Crystal & Space group & System & Method & Mean density of states in a window of roughly ±0.4 eV centred on E$_{F}$ [states/eV per atom] \\
\hline
NiCuSn$_{2}$ & Pmma & Li-for-Ni substitution, 1 out of 8 & DFT-HSE06 & 0.355 \\
ordered TaW$_{0.5}$Mo$_{0.5}$ & F-43m & Nb-for-Mo substitution, 1 out of 8 & r2SCAN+SOC & 0.766 \\
HfIr$_{6}$Si$_{4}$ & P-6m2 & neutral Hf-on-Ir antisite (11-fold site), 33-atom supercell & optPBE-vdW & 0.373 \\
Ca$_{2}$Zn$_{3}$Ga$_{4}$Si & P-4m2 & neutral Ga-on-Zn antisite (4-fold site), 30-atom supercell & DFT-PBEsol & 0.246 \\